Computed values

Formula; Symmetry; System; Functional; Remark; Result; measured
Ca2Ga2Se2S3; P-3m1; at 300 K; r2SCAN+rVV10; -; "cutoff frequency for 50% of the phonon heat transport in 100 nm grains 74 cm-1; cutoff frequency for 90% of the phonon heat transport in 100 nm grains 138 cm-1"; -
SrGa2As2; P2/m; electrons; r2SCAN+SOC; The undoped crystal's own electrons and holes change the coefficient by 10 μV/K or more up to 10¹⁸ per cm³ at 900 K, and the second set's often at heavier doping and lower temperature too. Those values hang on the gap, and on giving electrons and holes the same relaxation time. r2SCAN usually makes a gap too narrow. HSE06 gives these bands a gap of 0.83 eV; "thermopower at 300 K for a doping level of 1e+18 cm⁻³ -263 uV/K; thermopower at 300 K for a doping level of 1e+19 cm⁻³ -108 uV/K; thermopower at 300 K for a doping level of 1e+20 cm⁻³ -83 uV/K; thermopower at 300 K for a doping level of 1e+21 cm⁻³ -46 uV/K"; -
double perovskite Ca₂MgTeO₆; -; -; r2SCAN; -; "percent change in lattice parameter a per 1% change in volume 0.31; percent change in lattice parameter b per 1% change in volume 0.34; Δc/c_0 in percent at a ΔV/V_0 of 1% 0.34"; -
MgMnSbO6; P-31c; at 300 K; r2SCAN+U; "metallic, and in good metals electrons carry most of the heat; the lattice part leaves out scattering by electrons, so may be too high"; "lattice thermal conductivity along the a axis 6.2 W/(m·K); κ_lat (b axis) 6.2 W/(m·K); lattice thermal conductivity along the c axis 3.6 W/(m·K)"; -
KNaCdO₂; C2/c; -; r2SCAN; -; c_v at 298 K 0.538 J g⁻¹ K⁻¹; -
BaMnTeO₆; P312; evaluated at temperature T = 300 K; r2SCAN+U; -; "median velocity of phonons carrying heat along the best-conducting direction 2.0 km/s; median τ_ph (heat carriers, highest-κ direction) 11 ps"; -
Al₂Se₂S; Imm2; evaluated at temperature T = 600 K; r2SCAN+rVV10; -; "cubic force at classical thermal amplitudes (% of harmonic) 24; % of heat-carrying phonon scattering from 4ph processes 19; percent of lattice heat conduction due to interband phonon tunneling 2"; -
MgAl2O4; P3m1; at 300 K; r2SCAN; -; "median heat-carrier MFP 99 nm; median v_g (heat carriers) 5.9 km/s; median lifetime of heat-carrying phonons 15 ps"; -
K₂ZnBr₄; P2₁; -; r2SCAN+rVV10 and r2SCAN; -; "frequency ω of the strongest infrared-active mode 221 cm-1; band strength A of the most intense IR absorption 87.7 km/mol; total IR intensity 525 km/mol; maximum polar LO phonon wavenumber 240 cm-1"; -
BiNbO₄; P1̄; n-type carriers; r2SCAN+SOC; -; "(S²σ/τ)_max at T = 300 K 12 ×10¹⁰ W/(m K² s); (S²σ/τ)_max at T = 600 K 17 ×10¹⁰ W/(m K² s); (S²σ/τ)_max at T = 900 K 20 ×10¹⁰ W/(m K² s)"; -
Ba₄Au₂AsP; P2/m; p-type transport; HSE06+SOC; -; "thermopower at 300 K for a doping level of 1e+18 cm⁻³ 656 uV/K; thermopower at 300 K for a doping level of 1e+19 cm⁻³ 459 uV/K; thermopower at 300 K for a doping level of 1e+20 cm⁻³ 269 uV/K; thermopower at 300 K for a doping level of 1e+21 cm⁻³ 113 uV/K"; -
CsCuUS₃; Cmcm; evaluated at temperature T = 300 K; r2SCAN+rVV10; -; constant-volume volumetric heat capacity ρc_v 1.49 MJ/(m³ K); -
Ba₂PtH₆; Cmce; p-type transport; HSE06+SOC; -; "(S²σ/τ)_max at T = 300 K 87 ×10¹⁰ W/(m K² s); (S²σ/τ)_max at T = 600 K 120 ×10¹⁰ W/(m K² s); (S²σ/τ)_max at T = 900 K 140 ×10¹⁰ W/(m K² s)"; -
Zr₂CN; P4/mmm; -; r2SCAN; -; mean atomic volume 12.6 Å^3/atom; -
Al₂CO; R3̄m; -; HSE06+SOC; -; n_i(900 K) 1.2e+15 cm⁻³; -
MoO₃; Pnma; -; r2SCAN; -; ΔE_f -2.07 eV atom⁻¹; formation enthalpy = -180.3 kcal/mol (orthorhombic MoO3 type, 298 K)